DFT results

Crystal; Functional; Remark; Result
Ga2AsP(001) [zincblende (100)]/BeTe(100) heterointerface, lattice match 2; r2SCAN+rVV10 with HSE06 band edges; not checked against measurements; "valence band discontinuity ΔE_v (positive if higher in Ga2AsP) -0.20 eV; conduction band discontinuity ΔE_c (positive if higher in Ga2AsP) -0.82 eV"
Cs2HgO2(001)/AlInAs2(100) [zincblende (110)] heterointerface; r2SCAN+rVV10 with HSE06 band edges; -; "valence band discontinuity ΔE_v (positive if higher in Cs2HgO2) 0.47 eV; conduction band discontinuity ΔE_c (positive if higher in Cs2HgO2) 2.48 eV"
CuSbS2(001)/Sr2ZnN2(001) heterointerface; r2SCAN+rVV10 with HSE06 band edges; -; "valence band discontinuity ΔE_v (positive if higher in CuSbS2) -0.57 eV; conduction band discontinuity ΔE_c (positive if higher in CuSbS2) -0.55 eV"
Pnma SrSnO3(001) on Cmcm Sr2Ta2O7(010); r2SCAN+rVV10 with HSE06 band edges; -; "valence band discontinuity ΔE_v (positive if higher in SrSnO3) 0.01 eV; conduction band discontinuity ΔE_c (positive if higher in SrSnO3) -0.77 eV"
CdBr2(0001) [4H polytype]/Mg3P2(110) heterointerface; r2SCAN+rVV10 with HSE06 band edges; -; "valence band discontinuity ΔE_v (positive if higher in CdBr2) -2.73 eV; conduction band discontinuity ΔE_c (positive if higher in CdBr2) -1.08 eV"
MgGeP2(001)/BeTe(100) heterointerface, lattice match 2; r2SCAN+rVV10 with HSE06 band edges; not checked against measurements; "valence band discontinuity ΔE_v (positive if higher in MgGeP2) -0.74 eV; conduction band discontinuity ΔE_c (positive if higher in MgGeP2) -1.04 eV"
YCuS2(100)/Ba2TiSi2O8(110) heterointerface; r2SCAN+rVV10 with HSE06 band edges; -; "valence band discontinuity ΔE_v (positive if higher in YCuS2) 3.16 eV; conduction band discontinuity ΔE_c (positive if higher in YCuS2) -0.05 eV"
TiO2(112) (I4_1/amd)/ZnGeAs2(100) heterointerface; r2SCAN+rVV10 with HSE06 band edges; -; "valence band discontinuity ΔE_v (positive if higher in TiO2) -3.32 eV; conduction band discontinuity ΔE_c (positive if higher in TiO2) -0.75 eV"